First-principles data

When the strontium lanthanum copper sulfide SrLaCuS$_3$ (space group Pnma, no. 62) is calculated with DFT (r2SCAN), the lattice thermal conductivity in its best direction at 300 K by the Boltzmann equation in r2SCAN is 2.78 W/(m K).

We ran r2SCAN+rVV10 on the (33-1) surface of Cu2InS3 (space group Cc) and found that its surface energy is 0.7 J/m2.

When the (11$\bar{2}$6) facet of CuPt-ordered Ga$_2$AsP (space group R3m, no. 160) is calculated with r2SCAN+rVV10, the surface energy is 1.1 J/m2.

We ran Boltzmann equation in r2SCAN+rVV10 on As1 In1 S4 (space group P2/m, no. 10) and found that its share of the lattice thermal conductivity that is tunnelling between modes at 300 K by the Boltzmann equation in r2SCAN is 3.29 % and its mean width of the phonons, as a share of their frequency, in r2SCAN with dispersion forces at 300 K is 4.1 %.

We ran hybrid DFT (HSE06) on the potassium zinc sulfide K$_2$Zn$_3$S$_4$ (space group Ibam, no. 72) and found that its complexity factor of the electrons in HSE06 is 1, its electron mass in HSE06, in the lightest direction is 0.28 mₑ, its electron mass in HSE06, in the heaviest direction is 0.29 mₑ, its least vertical distance from the electrons' band to the next, near its edge, in HSE06 is 0.85 eV, its assured complexity factor of the electrons in HSE06 is 0.96 and its assured density-of-states mass of the electrons in HSE06 is 0.27 mₑ.

When O5 Sc2 Si1 (space group C2/c, no. 15) is calculated with DFT (r2SCAN), the bulk modulus is 164 GPa.

When the scandium aluminum boride Sc$_3$AlB$_4$ (space group Pmmm, no. 47) is calculated with DFT (r2SCAN), the resistivity at 300 K of a square wire 8 nm wide in r2SCAN, with any correction for spin-orbit coupling is 20.3 μΩ cm, the Drude lifetime of the electrons at 300 K in r2SCAN, with any correction for spin-orbit coupling is 19.7 fs, the phonon-limited resistivity at 77 K by Ziman's formula in r2SCAN, with any correction for spin-orbit coupling is 0.70 μΩ cm, the plasma energy in r2SCAN, with any correction for spin-orbit coupling is 3.94 eV, the rise of the phonon-limited resistivity with temperature at 300 K is 0.502 % per K and the ratio of the highest to the lowest resistivity by direction in r2SCAN, with any correction for spin-orbit coupling is 2.00.

When the thallium bismuth sulfide TlBiS$_2$ (space group R$\bar{3}$m, no. 166) is calculated with DFT (r2SCAN), the density is 7.26 g/cm³, the energy above competing phases is -19 meV/atom and the cohesive energy is 3.06 eV/atom.

When Ga4 Sb2 Sn1 Te1 (space group I$\bar{4}$2m, no. 121) (temperature: 600, bands: hse06, doping: 19) is calculated with Boltzmann transport at a constant relaxation time (r2SCAN's bands fitted to HSE06's, with spin-orbit coupling), the Seebeck coefficient with 10¹⁹ holes per cm³ at 600 K from the bands alone is 302 μV/K, the conductivity mass with 10¹⁹ holes per cm³ at 600 K is 0.35 mₑ, the complexity factor with 10¹⁹ holes per cm³ at 600 K is 1.8, the peak power factor with holes at 600 K for 10 fs is 14.3 μW/(cm K²), the peak power factor with holes at 600 K for 10 fs along the best axis is 14.4 μW/(cm K²) and the ratio of the best axis's peak power factor with holes at 600 K to the worst axis's at that doping is 1.0.

When the copper beryllium gallium telluride CuBe$_2$GaTe$_4$ (space group I$\bar{4}$2m, no. 121) is calculated with AMSET without the carriers' screening of phonons (r2SCAN's bands fitted to HSE06's, with spin-orbit coupling), the share of polar phonons in the pure crystal's scattering of holes at 600 K is 93 %, the ratio of the best axis's peak power factor with holes at 600 K by AMSET to the worst axis's at that doping is 1.0, the peak power factor with holes at 600 K by AMSET along the best axis is 22.3 μW/(cm K²), the conductivity with 10¹⁹ holes per cm³ at 600 K by AMSET is 102 S/cm and the mobility with 10¹⁹ holes per cm³ at 600 K by AMSET is 64 cm²/(V s).

When scheelite SrWO$_4$ is calculated with r2SCAN+U, the density is 6.33 g/cm³ and the energy above competing phases is -115 meV/atom. When it is measured, the density is 6.35 g/cm³ (scheelite, calculated from X-ray cell).

We ran HSE06+D3 on the copper indium gallium telluride Cu$_2$InGaTe$_4$ (space group I$\bar{4}$, no. 82) and found that its volume is 28 Å³/atom.